DFT results

[r2SCAN meta-GGA] CaCdO2 (calcium cadmium oxide) [P4/nmm, tetragonal]: formation energy per atom = -2.25 eV atom⁻¹
[DFT-LDA] ZrNi3Ge2Si2 [Pm, monoclinic] (remark: doubtful: it includes the strain energy of another functional's geometry): formation energy per atom = -0.41 eV atom⁻¹
[SevenNet-l3i5 (machine-learned potential)] WCoSi (tungsten cobalt silicide) [F-43m, cubic]: formation energy per atom = -0.27 eV atom⁻¹
[GGA-PBEsol] Zr4TaC5 (zirconium tantalum carbide) [I4/m, tetragonal]: formation energy per atom = -0.91 eV atom⁻¹
[optB88-vdW] Hf3WO8 (hafnium tungsten oxide) [P-4m2, tetragonal] (remark: doubtful: it includes the strain energy of another functional's geometry): formation energy per atom = -3.29 eV atom⁻¹
[DFT-LDA] Ga2Al2Te5Se [P1, triclinic] (remark: doubtful: it includes the strain energy of another functional's geometry): formation energy per atom = -0.37 eV atom⁻¹
[r²SCAN+D3(BJ)] C8H5ClP4 [P-1, triclinic]: formation energy per atom = 0.17 eV atom⁻¹
[GGA-PBEsol] Ga2AlAs3 [Cmc21], Cmc21 order with 44% unlike pairs: formation energy per atom = -0.34 eV atom⁻¹